DFT results

CaYCuBr6 [C2] / DD-r2SCANH with spin-orbit coupling / theoretical energy gap 5.47 eV
CsPaO3 (210) [Pm-3m] / DFT-r2SCAN / E_surf 0.89 J m-2
LaRh (10-11) [P63/mmc] / DFT-PBE / vacuum work function 3.19 eV
B1 potassium chloride / r2SCAN+rVV10 / net magnetization 0.00 Bohr magnetons per atom
TlBi4O4Cl7 [C2221] / DFT-r2SCAN / mass density 6.47 g/cm3 / energy relative to competing phases 18 meV atom⁻¹ / cohesive energy per atom 3.24 eV/atom
LiCu [Pm-3m] / r2SCAN+rVV10 / atomic volume 12.2 Å³ per atom
K6CuAsO2 [Cmmm] / r2SCAN+rVV10 / mass density 2.65 g/cm3 / cohesive energy per atom 2.75 eV/atom
threefold-coordinated F in 4 nm HfO2 on 1 nm SiO2 with a +0.2 V dipole / DFT-PBEsol / equivalent oxide thickness teq 1.90 nm